HSE06@PBE gives an As substitutional on Se (As_Se) in a sheet of Al2SeS (on 1 of 9 sublattice sites) a computed widest gap near the Fermi level of 1.255 eV, a computed gap between filled and empty levels of 1.006 eV and a largest spin moment on one atom of 0.194 μB. PBEsol gives a P substitutional on C (P_C) (site 3 of 6) in HfSiC2 in No. 156 (dopant: P, 5.56%) (remark: doubtful) a net spin moment of the cell of 0.441 μB and a largest spin moment on one atom of 0.056 μB. LDA gives the (10-10) surface of wurtzite GaAs in P63mc (17.5 Å film) an ionization potential of 5.0 eV. Experiment gives GaAs (phase not stated) an ionisation energy of 5.47 eV (photothreshold). PBE+D3(BJ) predicts that 1T-tin disulfide has a lattice constant a of 3.669 Å, a lattice constant c of 5.789 Å, a density of 4.500 g/cm³, a mean distance to the nearest neighbour of 2.583 Å and a mean spacing of the layers of 5.789 Å. When it is measured, a = 3.639, c = 5.868 Å (berndtite C6) and the density is 4.5 g/cm³ (berndtite, synthetic). PBEsol gives CoCuSn(11-20) in No. 194 (4.2 Å slab) a work function of 4.3 eV. PBEsol predicts that Li2Nb2N3F3 in No. 5 has a computed band gap of 1.5 eV. r²SCAN predicts that Na substituting for Hf in HfZr3C3N in R3m (1 in 4) has a density of states within about 0.4 eV of the Fermi level of 0.148 states/eV per atom. PBE gives C2Si(11-20) in No. 156 (8.8 Å slab) an electron affinity of 4.8 eV. rSCAN gives a freestanding sheet of zirconium ditelluride in No. 164 (layer number N = 1) a computed band gap of 0.0 eV. r2SCAN+D3(BJ) gives a neutral Li vacancy (V_Li) (next to 3 Ge, 4 Hg, 4 Li and 3 Mg) in Li4MgHg2Ge in No. 160 (32-atom supercell) a density of states within about 0.4 eV of the Fermi level of 0.242 states/eV per atom. LDA gives a neutral Ge vacancy (V_Ge) in SnGeO4 in No. 65 (24-atom supercell) a mean outward shift of the defect site's first shell of neighbours of 0.133 Å and a largest shift of a host atom of 0.232 Å. LDA gives a neutral Si vacancy (V_Si) (next to 4 C) in Si5C3 in No. 1 (32-atom supercell) a density of states within about 0.4 eV of the Fermi level of 0.119 states/eV per atom. PBEsol gives a neutral N vacancy (V_N) (site 2 of 5) in Al6N5P in No. 156 (36-atom supercell) a density of states within about 0.4 eV of the Fermi level of 0.165 states/eV per atom. LDA gives a neutral N vacancy (V_N) in MgHg2N2 in No. 164 (35-atom cell, chemical potentials of the pure elements) (remark: doubtful: it includes the strain energy of another functional's geometry) a defect formation energy of -1.8 eV. PBEsol predicts that AlIn3 in Pm-3m has a density of 6.540 g/cm³, a mean distance to the nearest neighbour of 3.219 Å, a lattice constant a of 4.552 Å, a mean distance from Al to its 12 nearest neighbours of 3.219 Å and a mean distance from In to its 12 nearest neighbours of 3.219 Å. PBEsol gives MgScAlO4(11-20) in No. 160 (8.1 Å slab) a mean distance to the nearest neighbour of 1.899 Å, a distance between the film's outermost nuclei of 6.832 Å and a shortest distance between two atoms of 1.769 Å.